Calculated properties

Ba3Sr3Sn2Te8 (#6)
functional: HSE
V/N: 39 Å³ per atom

Rb2InBiBr5Cl (P1)
functional: PET-MAD-S 1.6 (machine-learned potential)
V/N: 39 Å³ per atom

TiSi3O8 (#71)
functional: rigid-ion Morse (force field)
V/N: 9 Å³ per atom

La4Y2PSb5 (P-1)
functional: r²SCAN
V/N: 32 Å³ per atom

GaAl4As4Sb (C2)
functional: GGA-PBEsol
V/N: 24 Å³ per atom

Mg4Rh8AlSi3 (#221)
functional: r²SCAN
V/N: 13 Å³ per atom

LaFeCN (#129)
functional: GGA-PBEsol
V/N: 12 Å³ per atom

ilmenite-type MgSnO3 (#148)
functional: HSE
V/N: 11 Å³ per atom